Computed values

Within rev-vdW-DF2, the band of the bend of OH bonded to La and Si (mixed with the antisymmetric Si-O stretch of O bonded to La and two Si; the highest in wavenumber of 3 such; one mode per cell) at the reacting site after the step La-O-H* + HfCl4 → La-O-HfCl3* + HCl (earlier: LaCp3 binds at O-H and loses Cp as CpH, then H2O replaces the grafted group's Cp with OH, releasing CpH (twice)) on low-cristobalite SiO2(101) (single-silanol coverage: 4.9 nm⁻²) (in-plane cell area of 1.6 nm²) (remark: such values missed their lab check in r2SCAN+rVV10; the product may have lower forms) is found to have a ν̃_harm of 998 cm^-1.